DFT results

DFT (LDA) gives a S(O) center (site 4 of 10) in BaTa6O16 (space group Amm2) (substituted fraction x = 1/32) a theoretical widest gap near the Fermi level of 1.576 eV and a theoretical gap between filled and empty levels of 1.576 eV.
HSE06+D3(BJ) gives AgCN4H4 (space group P-1) a theoretical widest gap near the Fermi level of 4.083 eV and a theoretical gap between filled and empty levels of 4.083 eV.